Formula	System	Theory	Remark	Result
anatase (TiO<sub>2</sub>)	Cr at the Ti position (Cr<sub>Ti</sub>), charge state -1, S = 3/2, approximately D<sub>2d</sub> symmetry	PBEsol on HSE06 geometries	-	net spin on all the Cr atoms 2.61 electrons; net spin on all the O atoms 0.14 electrons; net spin on all the Ti atoms 0.25 electrons
zinc-blende Si<sub>0.5</sub>Ge<sub>0.5</sub>	Cr at the Si position (Cr<sub>Si</sub>), ordered alloy, spin-3/2 defect with charge -1, symmetry close to C_3v	PBEsol on HSE06 geometries	may be spin-contaminated	net spin on all the Cr atoms 3.05 electrons; net spin on all the Ge atoms -0.23 electrons; net spin on all the Si atoms 0.18 electrons